formula & case & method & remark & result \\
\hline
amorphous HfO2 with 6.7 OH per nm² & reaction O-H* + HfCl4 → O-HfCl3* + HCl at a full inhibitor layer of benzotriazole (bound by benzotriazole + OH* → C6H4N3* + H2O; 4.2 per nm²), less one molecule per cell,, 1.19 nm² cell, gas at 10 Pa & transition-state theory on ωB97M-V//r2SCAN+rVV10 & not checked against measurements; an unconfirmed saddle; one patch of a glass that a learned potential made; with estimated vibrations & common logarithm of the net per-site reaction rate in s⁻¹ at 150 °C, competition from other reactions ignored 1.6; common logarithm of the net per-site reaction rate in s⁻¹ at 250 °C, competition from other reactions ignored 1.4; common logarithm of the net per-site reaction rate in s⁻¹ at 350 °C, competition from other reactions ignored 0.9 \\
clean (100)-oriented TiN surface & reaction Ru(tmm)(CO)3 → Ru(tmm)(CO)2* + CO* (Ru(tmm)(CO)3 = tricarbonyl(trimethylenemethane)ruthenium) at a full inhibitor layer of CF3C2H4SH (bound by CF3C2H4SH → C3H4SF3* + ½ H2; 5.6 per nm²), 1.78 nm² cell & rev-vdW-DF2//r2SCAN+rVV10 & not checked against measurements; from a constrained structure, not a true saddle & ΔE$_{TS}$ (vs. separated reactants) 8.61 eV; E$_{a}$ from the adsorbed state 8.83 eV; ΔE$_{TS}$, inhibited minus uninhibited surface, each at its best site 8.91 eV \\